Calculated properties

PET-OMat-S (machine-learned potential) run on MgPb5Se3Te3 (P3m1) finished: average volume per atom = 40.3 Å³/atom